Calculated properties

With HSE06 ΔSCF on r2SCAN+rVV10 geometries, we obtain for an Al atom (in C2H5Al; bonded to C, and to 3 O of the surface) of reacted AlEt3 (split into C2H5Al (on O) and 2 × C2H5 (on Al)) on bare (0001) surface of α-Al$_{2}$O$_{3}$ (coverage 0.73 per nm²) (remark: not checked against measurements; other products may be lower) a core-level Al 2p3/2 binding-energy shift (relative to Al bonded to 3 C in gaseous AlEt3) of -0.20 eV.